According to DFT (r2SCAN), the (211) surface of BaSrPd2 (Fm-3m) has a surface energy of 0.57 J/m². At the r2SCAN+rVV10 level, the (0001) surface of LaH2 (P3m1) shows a surface energy of 0.74 J/m². According to r2SCAN+rVV10, the H1 Hg1 Pd3 (111) surface (Pm-3m) has a surface energy of 1.38 J/m². At the r2SCAN+rVV10 level, the (0001) surface of RbCu2Si (R-3m) (another cut) shows a surface energy of 0.71 J/m².